Simulation summary

Calculations on BaLiAs in P63/mmc with r2SCAN yield a cell volume per atom of 27 Å³/atom.
With MACE-MPA-0 (machine-learned potential), we obtain for SnOs2MnSc2 in P-3m1 a min. optical phonon freq. at Γ (imag. as negative) of 104.4 1/cm.
With r2SCAN, we obtain for Zn3MgCa2 in R-3m a product of resistivity and electron mean free path along the c direction of 11.79 10⁻¹⁶ Ω m².
With PET-OMat-S+D3(BJ) (machine-learned potential), we obtain for PbCd4S3Se2 in Imm2 a cell volume per atom of 29 Å³/atom.
With HSE06, we obtain for Cu2ZnSiS3Te in Cm a ΔHf of -0.6 eV per atom.
With PBEsol, we obtain for BaSnHgO2Cl2 in Cm (on the lattice of SnPbHgO2Cl2) an εs of 15.
With EAM (force field), we obtain for WAl5 in R32 (+3.6% uniaxial strain along [1-100], other dimensions held) (remark: doubtful: it relaxed to a cell whose proportions differ from the given one's by over 8%; without LO-TO splitting) a top zone-centre optical mode of 259 1/cm.
With HISS+SOC, we obtain for Pb5SrTe6 in C2/m (in the SrSn5Te6 lattice) a computed lowest direct bandgap of 0.614 eV.
Calculations on Ni2VTiSi4 in P4/mmm with TASK yield a magnetization M of 0.2 Bohr magnetons per atom.
With LDA, we obtain for PbAlFe2Mn4 in I4/mmm (remark: doubtful: it relaxed to a cell whose proportions differ from the given one's by over 8%) a ΔHf of 0.3 eV per atom.
Calculations on LiCaAs in P63/mmc (on the lattice of LiSrAs) with HSE03 yield a computed Eg of 1.6 eV.
With HSEsol, we obtain for Zn2Co3Ta in P4/mmm (remark: doubtful: the cell isn't fully relaxed) a density of electronic states g(E) within roughly 0.2 eV on either side of the Fermi level of 0.359 states/eV per atom, a degree of spin polarisation around EF of 2.03 % and a maximum site-projected spin moment of 1.858 μ_B.